Computed values

When a (11-20)-oriented slab of ZrB<sub>2</sub> (zirconium diboride) (thickness of about 9 Å, with substitution of the outermost Zr by Ti) is calculated with LDA, the density of states within about 0.2 eV of the Fermi energy is 0.489 states/eV per atom.
We ran GGA-PBEsol on the WPt<sub>3</sub>(100) surface (space group I4/mmm, #139) (9.8 Å thick) and found that its density of states within about 0.2 eV of the Fermi energy is 0.761 states/eV per atom.